We ran PBE on the (11-20) surface of NaYbS2 (R-3m) (3.9 Å film) and found that its surface energy is 0.63 J/m².
We ran EAM (force field) on the (10-10) surface of PdAu (R-3m) (5.7 Å film) and found that its surface energy is 1.38 J/m².
We ran PET-OMat-S (machine-learned potential) on a (100)-oriented LaSbTe surface (P4/nmm, no. 129) (film thickness 6.5 Å) and found that its surface energy is 0.82 J/m².
When a (100)-oriented surface of titanium monosilicide (TiSi) (Cmmm, no. 65) (film thickness 5.4 Å) is calculated with PET-OMat-S (machine-learned potential), the surface energy is 1.56 J/m².
We ran PBE+D3(BJ) on a (010)-oriented In<sub>2</sub>GaPSb<sub>2</sub> surface (Imm2, no. 44) (film thickness 13.3 Å) and found that its surface energy is 0.57 J/m².
We ran PET-MAD-S 1.6 (machine-learned potential) on a (100)-oriented stannite copper cadmium germanium selenide surface (I-42m, no. 121) (film thickness 5.7 Å) and found that its surface energy is 0.65 J/m².
When a (10-10)-oriented NbSiC<sub>2</sub> surface (P6<sub>3</sub>mc, no. 186) (film thickness 5.5 Å) is calculated with LDA, the surface energy is 1.92 J/m².
We ran rSCAN on the (001) surface of C49 TiSi2 (Cmcm) (8.9 Å film) (remark: doubtful: it includes the strain energy of another functional's geometry) and found that its surface energy is 1.67 J/m².
We ran PBE on the (110) surface of RuNiAl2 (P4/mmm) (8.4 Å film) (remark: doubtful: it includes the strain energy of another functional's geometry) and found that its surface energy is 1.90 J/m².
Experiment gives Ag (Fm-3m) a mean surface energy of 1.14 J/m². We ran PBE on a (001)-oriented surface of silver (Ag) (film thickness 16.0 Å) (remark: doubtful: it includes the strain energy of another functional's geometry) and found that its surface energy is 0.76 J/m².
We ran PBE on the (110) surface of HfTiN2 (P4/mmm) (8.7 Å film) (remark: doubtful: it includes the strain energy of another functional's geometry) and found that its surface energy is 1.41 J/m².
When a (110)-oriented surface of aluminum arsenide (AlAs) (film thickness 4.1 Å) is calculated with PBEsol+D3(BJ) (remark: doubtful: it includes the strain energy of another functional's geometry), the surface energy is 0.92 J/m².
We ran PBEsol on a (110)-oriented Pb<sub>4</sub>SnSe<sub>5</sub> surface (I4/mmm, no. 139) (film thickness 12.1 Å) (remark: doubtful) and found that its surface energy is 0.18 J/m².
We ran LDA on a (11-20)-oriented InAl<sub>2</sub>N<sub>3</sub> surface (P3m1, no. 156) (film thickness 4.9 Å) (remark: doubtful: it includes the strain energy of another functional's geometry) and found that its surface energy is 2.11 J/m².
We ran PBE on the (11-20) surface of Cd5STe4 (R3m) (6.7 Å film) (remark: doubtful: it includes the strain energy of another functional's geometry) and found that its surface energy is 0.21 J/m².
When a (100)-oriented rutile-type iridium oxide surface (film thickness 9.1 Å) is calculated with PBE, the surface energy is 1.92 J/m².
When a (100)-oriented Pt<sub>2</sub>GeSi surface (Pmma, no. 51) (film thickness 7.5 Å) is calculated with PET-MAD-S 1.6 (machine-learned potential), the surface energy is 0.64 J/m².
We ran MACE-MPA-0 (machine-learned potential) on a (11-20)-oriented NiRu surface (R-3m, no. 166) (film thickness 3.9 Å) and found that its surface energy is 2.43 J/m².
When the (11-20) surface of Al2NP (R3m) (5.2 Å film) is calculated with PBE+D3(BJ) (remark: doubtful: it includes the strain energy of another functional's geometry), the surface energy is 1.07 J/m².
We ran LDA on a (11-20)-oriented surface of cesium oxide (Cs<sub>2</sub>O) (R-3m, no. 166) (film thickness 4.3 Å) (remark: doubtful: it includes the strain energy of another functional's geometry) and found that its surface energy is 0.16 J/m².
We ran MACE-MPA-0 (machine-learned potential) on a (100)-oriented surface of molybdenum diarsenide (MoAs<sub>2</sub>) (I4/mmm, no. 139) (film thickness 5.0 Å) and found that its surface energy is 0.89 J/m².
We ran PBEsol on a (100)-oriented surface of tungsten digermanide (WGe<sub>2</sub>) (I4/mmm, no. 139) (film thickness 5.0 Å) and found that its surface energy is 1.97 J/m².
When a (10-11)-oriented surface of GST124 (GeSb<sub>2</sub>Te<sub>4</sub>) (R-3m, no. 166) (film thickness 11.3 Å) is calculated with r²SCAN, the surface energy is 0.19 J/m².
We ran PBE on a (100)-oriented YSc<sub>4</sub>N<sub>5</sub> surface (C2/m, no. 12) (film thickness 18.8 Å) and found that its surface energy is 2.78 J/m².